{"formula": "rhombohedral BCa2ClN2", "sg": "R-3m", "xc": "r2SCAN", "remark": "without LO-TO splitting", "highest Γ-point phonon frequency [1/cm]": 1782}
{"formula": "trigonal CN4Zr2", "sg": "P-3m1", "xc": "PBEsol", "min. optical phonon freq. at Γ (imag. as negative) [1/cm]": 148.5, "average high-frequency dielectric constant": 7.054, "direction-averaged CLTE at room temperature [ppm/K]": 6.268, "linear thermal expansion coefficient perpendicular to the c axis at room temperature [ppm/K]": 6.353, "linear thermal expansion coefficient parallel to the c axis at room temperature [ppm/K]": 6.098, "Grüneisen γ(300 K)": 1.393}
{"formula": "orthorhombic ZnSiN2", "sg": "Pna21", "case": "+0.5% biaxial strain in the (001) plane", "xc": "MACE-MPA-0 (machine-learned potential)", "strain energy [meV atom⁻¹]": 0.716, "mean biaxial stress (tension positive) [GPa]": 2.139}
{"formula": "HfTaMg2", "sg": "P4/mmm", "xc": "r2SCAN", "calculated VBM–CBM gap [eV]": 0.00}
{"formula": "orthorhombic GeN2Zn", "xc": "HSE06", "calculated VBM–CBM gap [eV]": 3.29, "experimental value": "band gap = 3.3 eV (approximate value)"}
{"formula": "tetragonal AgAl6Cu", "sg": "P4/mmm", "xc": "PBEsol", "min. optical phonon freq. at Γ (imag. as negative) [1/cm]": 79.73}
{"formula": "tetragonal AgAu2Y3", "sg": "P4/mmm", "xc": "HSE06", "heat of formation [eV atom⁻¹]": -0.72}
{"formula": "ilmenite-type MgO3Si", "case": "uniaxially strained by +0.75% along [1-100]", "xc": "mBJ", "calculated VBM–CBM gap [eV]": 8.06, "experimental value": "unstrained MgO3Si (enstatite, Pbca): band gap = 8.8 eV (300 K, normal-incidence specular reflectance)"}
{"formula": "cubic Pt4Sb4Sc3Y", "sg": "P-43m", "xc": "PBEsol", "heat of formation [eV atom⁻¹]": -1.19}
{"formula": "monoclinic Cs3In2RbTe4Tl2", "sg": "Pm", "xc": "LDA", "heat of formation [eV atom⁻¹]": -0.63}
{"formula": "hexagonal Ge2PTa6", "sg": "P-62m", "xc": "PET-OMat-S (machine-learned potential)", "min. optical phonon freq. at Γ (imag. as negative) [1/cm]": 49.26}
{"formula": "rhombohedral Hf3N2", "sg": "R-3m", "case": "keeping the Ti3N2 lattice", "xc": "r2SCAN", "out-of-plane (c-axis) ρλ product [10⁻¹⁶ Ω m²]": 15.49}
{"formula": "orthorhombic Cd3Mg2S4Se", "sg": "Imm2", "case": "biaxial ε_∥ = -0.75%, (001) plane", "xc": "BLYP", "strain energy [meV atom⁻¹]": 0.495, "mean biaxial stress (tension positive) [GPa]": -0.418}
{"formula": "KAlSi", "sg": "P-6m2", "xc": "r2SCAN", "min. optical phonon freq. at Γ (imag. as negative) [1/cm]": 103.7}
{"formula": "TaNbMo2C3", "sg": "R3m", "xc": "PET-MAD-S 1.6 (machine-learned potential)", "bulk modulus B [GPa]": 253}
{"formula": "monoclinic C2CaN2Se2", "sg": "C2/c", "case": "uniaxially strained by +2.4% along [010]", "xc": "HSE06", "volume per atom [Å³ per atom]": 19.4}
{"formula": "trigonal Cu2MgSrZn2", "sg": "P-3m1", "xc": "PBEsol", "heat of formation [eV atom⁻¹]": -0.15}
{"formula": "LiGaS2", "sg": "I-42d", "case": "on the lattice of LiInS2", "xc": "GW (G0W0@r2SCAN)", "calculated direct band gap [eV]": 4.245, "experimental value": "unstrained LiGaS2 (Pna21): band gap = 4.15 eV"}
{"formula": "rhombohedral IrLa2Ni", "sg": "R3m", "xc": "r2SCAN+rVV10", "volume per atom [Å³ per atom]": 27.4}
{"formula": "hexagonal CNTaTi", "sg": "P-6m2", "case": "keeping the TaWCN lattice", "xc": "HSE06", "calculated VBM–CBM gap [eV]": 0.00}
{"formula": "trigonal S3Se3V2Zr", "sg": "P3m1", "xc": "HSE06+D3(BJ)", "volume per atom [Å³ per atom]": 19.2}
{"formula": "PoGa2S4", "sg": "I4/m", "xc": "RS-DDH", "calculated direct band gap [eV]": 2.983}
{"formula": "Ga3AlN2Sb2", "sg": "P3m1", "xc": "PBEsol", "remark": "doubtful: it relaxed to a cell whose proportions differ from the given one's by over 8%", "volume per atom [Å³ per atom]": 17.3}
{"formula": "orthorhombic Hg2PbSeTe3Zn", "sg": "Pmm2", "case": "keeping the ZnCdHg2SeTe3 lattice", "xc": "r2SCAN", "min. optical phonon freq. at Γ (imag. as negative) [1/cm]": -30.24}
{"formula": "Cs2KOI", "sg": "P4/mmm", "xc": "PBEsol", "calculated VBM–CBM gap [eV]": 0.44}
{"formula": "tetragonal HfO4Zr", "sg": "P-4m2", "xc": "PBEsol", "remark": "without LO-TO splitting", "highest Γ-point phonon frequency [1/cm]": 656}
{"formula": "hexagonal AlCTaTi", "sg": "P-6m2", "xc": "PBEsol", "resistivity ρ at 300 K [μΩ cm]": 20.1}
{"formula": "Ti3Pt4", "sg": "I4/mmm", "case": "-1.6% uniaxial strain along [100]", "xc": "HSEsol", "density of electronic states g(E) within roughly 0.2 eV on either side of the Fermi level [states/eV per atom]": 0.502, "strain energy [meV atom⁻¹]": 1.367, "uniaxial stress (tension positive) [GPa]": -1.644}
{"formula": "orthorhombic AlGaInSc", "sg": "Pmmm", "xc": "r2SCAN+SOC", "remark": "doubtful", "Fermi-surface average of v_F [10⁵ m/s]": 6.289}
{"formula": "orthorhombic TaTiW", "sg": "Amm2", "xc": "EAM (force field)", "min. optical phonon freq. at Γ (imag. as negative) [1/cm]": 59.34}
{"formula": "Na2PtBr6", "sg": "R-3", "xc": "LDA", "volume per atom [Å³ per atom]": 25.4}
{"formula": "orthorhombic Cu2O4Sr", "sg": "Pmna", "xc": "r2SCAN", "m_e* [m₀]": 1.25}